Computed values

With DD-PBE0 on HSE06 geometries, we obtain for Mn on Ga's site next to a vacancy of N in wurtzite GaN (P63mc) (charge -1, spin 2, about C1 symmetry, nucleus: Ga with 3 N at 1.97 to 2.02 Å, 2.76 Å from the atom with the most spin) (remark: may be spin-contaminated; the isotropic part lacks core polarization) an isotropic ⁶⁹Ga hyperfine coupling a of -366 MHz and an axial ⁶⁹Ga hyperfine coupling b (A∥ = a + 2b) of -10.3 MHz.

With PBEsol on HSE06 geometries, we obtain for Be on Ga's site next to a vacancy of As in zinc-blende GaAs (F-43m) (charge -1, spin 1/2, about Cs symmetry, nucleus: Ga with 4 As at 2.45 to 2.46 Å, 4.14 Å from the atom with the most spin) (remark: this charge is never the stable one; the isotropic part lacks core polarization) an isotropic ⁶⁹Ga hyperfine coupling a of 134 MHz and an axial ⁶⁹Ga hyperfine coupling b (A∥ = a + 2b) of 5.01 MHz.